Computed values

According to PBE+D4, γ-Si3N4 in Fd-3m (remark: doubtful: it includes the strain energy of another functional's geometry) has an energy relative to the P31c structure of 83.67 meV/atom.
According to WC, beta-Ge3N4 in P63/m (started as P63) (remark: doubtful: it includes the strain energy of another functional's geometry) has an energy relative to the P31c structure of 1.65 meV/atom.